First-principles data

Task: estimate the ωB97M-V//ωB97X-D3(BJ) result for the gas-phase dissociation Ta(NEt2)3⁺ → Ta(NEt2)2⁺ (rearranged) + NEt2 (remark: not checked against measurements; a ground state's spin is unsure; spin-contaminated).
Answer: reaction energy for dissociation at 0 K 4.43 eV

Q: What does ωB97M-V//ωB97X-D3(BJ) give for the gas-phase dissociation RuCpCl⁺ → RuCp + Cl⁺ (remark: not checked against measurements)?
A: The reaction energy for dissociation at 0 K is 10.04 eV.

Task: estimate the ωB97M-V//ωB97X-D3(BJ) result for the gas-phase dissociation CF3C≡CH⁻ → CF3⁻ + C2H (parent molecule: 3,3,3-trifluoropropyne) (remark: not checked against measurements; the ion is at best metastable).
Answer: reaction energy for dissociation at 0 K 3.56 eV

Task: estimate the ωB97M-V//ωB97X-D3(BJ) result for gas-phase bond cleavage in FeBr(CO)2⁻ yielding Fe(CO)2 + Br⁻ (remark: not checked against measurements; the double hybrid and the other functionals disagree; unsure, as CCSD(T) disagrees; spin-contaminated).
Answer: reaction energy for dissociation at 0 K 2.28 eV